DFT-r2SCAN run on wurtzite AlN alloyed with Mg and Si at 16.7% and 16.7% of the cation sites, respectively, film orientation (0001), +1% biaxial strain, single quasi-random Al32Mg8Si8N48 supercell, lowest unconstrained path located for switching 48 formula units (remark: not checked against measurements) finished: switching barrier = 86.4 meV per formula unit
DFT-r2SCAN run on polar orthorhombic (Pca21) ZrO2 with La on 12.5% of the cation sites and Mo on 6.25% of the cation sites, stress-free, one quasi-random Zr26La4Mo2O64 cell, uniform polarization reversal through the tetragonal structure (remark: not checked against measurements; probably an upper bound; the tetragonal structure is distorted) finished: switching barrier = 4.3 meV per formula unit
DFT (LDA) run on Hf0.5Zr0.5O2:Er (Pca2₁, 6.25% cation-site substitution, 1.56% of O sites vacant for charge balance), (001)-oriented film at +2% epitaxial strain, biaxial, one Hf15Zr15Er2O63 special quasirandom structure, uniform switching through the t-phase (remark: not checked against measurements; the tetragonal structure is no minimum here, so the path may pass by others) finished: switching barrier = 45.7 meV per formula unit, energy of the reversed state relative to the start, with the dopants left in place = 11.8 meV per formula unit, spontaneous polarization (half the charge switched along c) = 46.3 μC/cm²
DFT-r2SCAN run on wurtzite-structure ZnO with 25% of its cation sites occupied by Be, film orientation (0001), biaxial strain +1%, one Zn36Be12O48 SQS, switching path: uniform, via layered hexagonal (remark: not checked against measurements) finished: switching barrier = 198.8 meV per formula unit, energy of the reversed state relative to the start, with the dopants left in place = -2.8 meV per formula unit, spontaneous polarization (half the charge switched along c) = 88.1 μC/cm²
DFT-r2SCAN run on hexagonal wurtzite Al0.75Sc0.25N with a cation-site Si fraction of 8.33% and an anion-site C fraction of 8.33%, stress-free, single Al32Sc12Si4C4N44 special quasirandom structure, lowest-barrier path found without constraints for polarization reversal in 48 formula units (remark: not checked against measurements) finished: switching barrier = 83.1 meV per formula unit
HSE06 on r²SCAN+rVV10 geometries run on Y,Nb-codoped polar orthorhombic HfO2 (Pca2₁) with 6.25% Y and 6.25% Nb on the cation sites, film orientation (001), 0% biaxial strain, single quasi-random Hf28Y2Nb2O64 supercell, lowest unconstrained path located for switching 32 formula units (remark: not checked against measurements) finished: switching barrier = 42.8 meV per formula unit
DFT-r2SCAN run on Al,Ta-codoped polar orthorhombic Hf0.5Zr0.5O2 (Pca2₁) with 6.25% Al and 6.25% Ta on the cation sites, (001)-oriented film at -2% epitaxial strain, biaxial, one Hf14Zr14Al2Ta2O64 special quasirandom structure, uniform switching through the t-phase (remark: not checked against measurements; the tetragonal structure is distorted) finished: switching barrier = 63.4 meV per formula unit, energy of the reversed state relative to the start, with the dopants left in place = 3.6 meV per formula unit, spontaneous polarization (half the charge switched along c) = 54.8 μC/cm²
DFT-PBEsol run on Ge-alloyed polar Pca2₁ Hf0.25Zr0.75O2 with Ge on 3.12% of cation sites, stress-free, one SQS (Zr24Hf7GeO64), homogeneous switching, polar layers become spacers and spacers become polar (remark: not checked against measurements; another path to the same state is lower) finished: switching barrier = 82.1 meV per formula unit
DFT-PBEsol run on Sc,H-codoped polar orthorhombic ZrO2 (Pca2₁) with Sc on 3.12% of cation sites and H on 1.56% of anion sites, stress-free, one SQS (Zr31ScO63H), homogeneous switching, polar layers become spacers and spacers become polar (remark: not checked against measurements; another path to the same state is lower) finished: switching barrier = 113.0 meV per formula unit
r²SCAN+rVV10 run on La,Cl-codoped polar orthorhombic ZrO2 (Pca2₁) with La on 3.12% of cation sites and Cl on 1.56% of anion sites, stress-free, one SQS (Zr31LaO63Cl), homogeneous switching, polar layers become spacers and spacers become polar (remark: not checked against measurements; the band's highest image may be no saddle; another path to the same state is lower) finished: switching barrier = 93.9 meV per formula unit
r²SCAN+rVV10 run on polar orthorhombic (Pca21) Hf0.5Zr0.5O2 with Ca on 6.25% of the cation sites and compensating vacancies on 3.12% of the O sites, (111) film at -2% biaxial strain, one quasi-random Hf15Zr15Ca2O62 cell, lowest unconstrained path found for polarization reversal in 32 formula units (remark: not checked against measurements) finished: switching barrier = 26.8 meV per formula unit
DFT-PBEsol run on wurtzite-structure AlN with 33.3% of its cation sites occupied by Y, film orientation (0001), biaxial strain +1%, one Al32Y16N48 SQS, switching path: uniform, via layered hexagonal (remark: not checked against measurements) finished: switching barrier = 243.7 meV per formula unit, energy of the reversed state relative to the start, with the dopants left in place = 1.0 meV per formula unit
DFT-PBEsol run on wurtzite AlN alloyed with Ga and Y at 8.33% and 8.33% of the cation sites, respectively, stress-free, single Al40Ga4Y4N48 special quasirandom structure, lowest-barrier path found without constraints for polarization reversal in 48 formula units (remark: not checked against measurements) finished: switching barrier = 76.8 meV per formula unit
DFT-PBEsol run on wurtzite GaN alloyed with Zn and Ge at 4.17% and 4.17% of the cation sites, respectively, stress-free, single Ga44Zn2Ge2N48 special quasirandom structure, lowest-barrier path found without constraints for polarization reversal in 48 formula units (remark: not checked against measurements) finished: switching barrier = 113.1 meV per formula unit
DFT-r2SCAN run on Ti-alloyed polar Pca2₁ HfO2 with Ti on 12.5% of cation sites, (111)-oriented film at 0% epitaxial strain, biaxial, one Hf28Ti4O64 special quasirandom structure, uniform switching through the t-phase (remark: not checked against measurements; the tetragonal structure is distorted) finished: switching barrier = 54.8 meV per formula unit, energy of the reversed state relative to the start, with the dopants left in place = 3.3 meV per formula unit, spontaneous polarization (half the charge switched along c) = 50.9 μC/cm²
HSE06 on r²SCAN+rVV10 geometries run on Hf0.5Zr0.5O2:Ba (Pca2₁, 3.12% cation-site substitution, 1.56% of O sites vacant for charge balance), film orientation (001), -3% biaxial strain, single quasi-random Zr16Hf15BaO63 supercell, lowest unconstrained path located for switching 32 formula units (remark: not checked against measurements; the path passes a structure below both polar states) finished: switching barrier = 27.0 meV per formula unit